Relaxed structures from a DFT study of AlMe2(OiPr) adsorbed on GaN(0001), with OH on three in four of the top Ga atoms and H2O on the rest

They can include metastable forms and reference structures, such as a clean host or a free molecule. Learned potentials proposed many of the starting structures, and made any amorphous part.

A slab (Ga48H24N48O12), relaxed in r2SCAN+rVV10 with the first 57 atoms held:
132
Lattice="11.0056 0 0 -5.5028 9.5311 0 0 0 29" pbc="T T F"
H 1.828 0.011 5
H -0.904 1.588 5.001
H 1.827 3.166 5.001
H 7.331 3.188 5
H 4.599 4.765 5.001
H 7.33 6.343 5
H 1.828 6.365 5.001
H -0.904 7.942 5.001
H 1.827 9.52 5.001
N 7.339 0.003 6.021
N 4.586 1.588 5.954
N 10.085 1.588 6.021
N 1.836 3.18 6.021
N 7.339 3.174 6.02
N -0.917 4.766 5.954
N 4.582 4.765 6.021
N -3.667 6.357 6.02
N 1.836 6.351 6.021
N -0.921 7.942 6.021
N 4.586 7.942 5.954
N -3.667 9.528 6.02
Ga 3.708 0.068 6.604
Ga 0.917 1.588 6.64
Ga 6.341 1.589 6.604
Ga 3.708 3.109 6.604
Ga -1.795 3.245 6.604
Ga 0.839 4.766 6.604
Ga 6.42 4.765 6.64
Ga -1.795 6.286 6.604
Ga 3.708 6.422 6.604
Ga 0.917 7.942 6.64
Ga 6.342 7.943 6.604
Ga 3.708 9.463 6.603
N 3.668 0 8.56
N 9.171 0 8.56
N 0.917 1.589 8.56
N 6.42 1.589 8.56
N -1.834 3.177 8.56
N 3.668 3.177 8.56
N 0.917 4.766 8.56
N 6.42 4.766 8.56
N -1.834 6.354 8.56
N 3.668 6.354 8.56
N -4.586 7.943 8.56
N 0.917 7.943 8.56
Ga 1.834 0 9.198
Ga 7.337 0 9.198
Ga -0.917 1.589 9.198
Ga 4.586 1.589 9.198
Ga 1.834 3.177 9.198
Ga 7.337 3.177 9.198
Ga -0.917 4.766 9.198
Ga 4.586 4.766 9.198
Ga -3.668 6.354 9.198
Ga 1.834 6.354 9.198
Ga -0.917 7.943 9.198
Ga 4.586 7.943 9.198
N -0.913 1.588 11.142
N 4.571 1.597 11.136
N 1.834 3.178 11.15
N 7.337 3.172 11.13
N 4.589 4.78 11.14
N -3.659 6.35 11.14
N 1.83 6.346 11.147
N -0.909 7.947 11.136
N 4.578 7.944 11.149
N -3.672 9.524 11.13
N 1.841 9.53 11.142
N -0.921 4.764 11.151
Ga 3.664 0 11.781
Ga 9.18 0.005 11.806
Ga 0.921 1.576 11.781
Ga 6.405 1.587 11.764
Ga 3.677 3.196 11.788
Ga 9.167 3.171 11.796
Ga 0.906 4.763 11.804
Ga 6.425 4.758 11.775
Ga -1.822 6.363 11.792
Ga 3.662 6.36 11.814
Ga 0.923 7.94 11.785
Ga 6.415 7.937 11.78
N 3.661 0.003 13.712
N 0.933 1.565 13.714
N 6.383 1.582 13.693
N 3.685 3.225 13.744
N 9.155 3.161 13.737
N 6.44 4.751 13.705
N -1.807 6.383 13.748
N 0.934 7.947 13.719
N 6.418 7.923 13.714
N 9.178 0.015 13.775
N 0.892 4.745 13.773
N 3.648 6.367 13.761
Ga 7.329 0.01 14.288
Ga 1.843 3.16 14.285
Ga -3.657 6.35 14.285
Ga -0.894 1.601 14.393
Ga 4.555 1.598 14.354
Ga 7.319 3.154 14.362
Ga -0.953 4.761 14.399
Ga 4.617 4.812 14.398
Ga 1.812 6.355 14.413
Ga 4.593 7.938 14.428
Ga -0.894 7.984 14.379
Ga -3.664 9.505 14.384
O 7.151 0.279 16.204
O 4.235 1.727 16.179
O -0.627 1.905 16.198
O 7.173 2.847 16.194
O 1.932 2.935 16.215
O -1.349 4.818 16.206
O 4.972 4.981 16.205
O 7.446 6.079 16.198
O 1.519 6.526 16.2
O 4.705 7.903 16.239
O -0.763 8.309 16.2
O -3.772 9.414 16.211
H 7.081 1.303 16.351
H 2.794 2.401 16.38
H -2.713 5.502 16.364
H 6.607 5.583 16.423
H 1.137 2.393 16.461
H 6.345 3.207 16.546
H 4.59 5.814 16.535
H 5.556 8.3 16.494
H 0.815 9.358 16.476
H 4.216 0.84 16.568
H -1.345 3.919 16.572
H -0.273 7.565 16.59
H -3.066 8.86 16.57
H 10.204 1.126 16.739
H 1.658 5.725 16.714
